Simulation summary

PBEsol predicts that YAlN2 (space group R-3m, No. 166) has a VRH shear modulus G of 108.6 GPa, a Hill-averaged Young's modulus of 275.1 GPa, an elastic stiffness c11 of 339.3 GPa, an elastic stiffness c12 of 138.5 GPa and an elastic stiffness c13 of 94.65 GPa.
r2SCAN gives Sr3YVO6 (space group C2/c, No. 15) a largest local magnetic moment (spin contribution) of 1.760 μ_B.
r2SCAN predicts that Ti3Pd3GeSi2 (space group P-62m, No. 189) (under biaxial strain of -1.2% in the (0001) plane) has a cell volume per atom of 14.9 Å³/atom.
PBEsol predicts that In6P3As2Sb (space group P-4m2, No. 115) (at p = 8 GPa) has a harmonic average of the effective mass of holes over crystal directions of 0.092 m0.
r2SCAN gives cubic ZrO2 a ΔH_f of -3.75 eV per atom. Experiment gives ZrO2 (α, monoclinic, P21/c) a formation enthalpy of -263.04 kcal/mol, or -3.8022 eV/atom (single crystal, 298.15 K).
HSE06 gives ordered Ge0.25Si0.75 (space group P-4m2, No. 115) (under biaxial strain of +1.2% in the (100) plane) a theoretical minimum direct band gap of 1.147 eV.
PBE gives antifluorite Na2S (space group Fm-3m, No. 225) ((001)-plane biaxial strain: +1%, cell clamped out of plane) a min. optical phonon freq. at Γ (imag. as negative) of 177.4 cm-1, a direction-averaged optical dielectric constant of 3.491, a static refractive index n(0) averaged over directions of 1.868 and an extraordinary minus ordinary refractive index of 0.000.
mBJ predicts that ZnGa6SiN8 (space group P-42m) (remark: doubtful) has a harmonic average of the effective mass of holes over crystal directions of 1.264 m0.